Calculated properties

monoclinic Se5S [P2/c], temperature: 600, bands: hse06, carriers: electrons, doping: 19
functional: strained cells' levels (r2SCAN, without spin-orbit coupling)
electron DP constant: 1.2 eV

MgCd2ZnSb4 [Pc], temperature: 600, bands: hse06, carriers: electrons, doping: 19
functional: strained cells' levels (r2SCAN, without spin-orbit coupling)
electron DP constant: 1.2 eV

cubic NiMg6O8 [Fm-3m]
functional: strained cells' levels (r2SCAN, without spin-orbit coupling)
electron DP constant: 1.5 eV

Ag2AuGe5P6 [I-42m], temperature: 900, bands: hse06, carriers: electrons, doping: 19
functional: strained cells' levels (r2SCAN, without spin-orbit coupling)
electron DP constant: 1.8 eV

sulvanite-type copper vanadium telluride [P-43m], temperature: 300, bands: hse06, carriers: electrons, doping: 19
functional: strained cells' levels (r2SCAN, without spin-orbit coupling)
electron DP constant: 1.2 eV

Te5S [C2], temperature: 900, bands: hse06, carriers: electrons, doping: 19
functional: strained cells' levels (r2SCAN, without spin-orbit coupling)
electron DP constant: 2.0 eV

rhombohedral antimony telluride
functional: strained cells' levels (r2SCAN, without spin-orbit coupling)
electron DP constant: 3.6 eV

trigonal HgTe5 [P3_221], temperature: 300, bands: hse06, carriers: electrons, doping: 19
functional: strained cells' levels (r2SCAN, without spin-orbit coupling)
electron DP constant: 1.1 eV

monoclinic SnGeS2 [P2_1/c], temperature: 600, bands: hse06, carriers: electrons, doping: 19
functional: strained cells' levels (r2SCAN, without spin-orbit coupling)
electron DP constant: 4.3 eV

monoclinic BiSbTe4 [Cm], temperature: 600, bands: hse06, carriers: electrons, doping: 19
functional: strained cells' levels (r2SCAN, without spin-orbit coupling)
electron DP constant: 2.3 eV

rhombohedral SnGaInZnO6 [R3], temperature: 300, bands: hse06, carriers: electrons, doping: 19
functional: strained cells' levels (r2SCAN, without spin-orbit coupling)
electron DP constant: 7.7 eV

rhombohedral Ge4SiTe5 [R3m], temperature: 600, bands: hse06, carriers: electrons, doping: 19
functional: strained cells' levels (r2SCAN, without spin-orbit coupling)
electron DP constant: 2.7 eV